DFT results

Lu4N3 (space group I4/mmm, #139)
functional: r²SCAN
density: 11.52 g/cm³
mean distance to the nearest neighbour: 2.332 Å
lattice constant a: 4.745 Å
lattice constant c: 9.498 Å
mean distance from the Lu site to its first shell of neighbours: 2.363 Å

BaSrCa2As2O (space group I4mm)
functional: HSE06
density: 4.322 g/cm³
mean distance to the nearest neighbour: 2.707 Å
lattice constant a: 4.663 Å
lattice constant c: 16.64 Å
mean distance from the As site to its 9 nearest neighbours: 3.276 Å

GaHg2CuS4 (space group I-4, #82)
functional: r²SCAN
density: 6.257 g/cm³
mean distance to the nearest neighbour: 2.363 Å
lattice constant a: 5.663 Å
lattice constant c: 10.97 Å
mean distance from S to its 4 nearest neighbours: 2.434 Å

PtRh3Ir2Ti2 (space group Fmmm, #69)
functional: r²SCAN
density: 14.38 g/cm³
mean distance to the nearest neighbour: 2.708 Å
lattice constant a: 7.639 Å
lattice constant b: 7.680 Å
lattice constant c: 7.746 Å
mean distance from Pt to its 12 nearest neighbours: 2.718 Å